Calculated properties

We ran ωB97M(2)//PBE0-D3(BJ) on the gas-phase reaction Sb(OMe)3 → Sb(OMe)2 + OMe (remark: not checked against measurements) and found that its BDE_298 is 323.6 kJ mol⁻¹.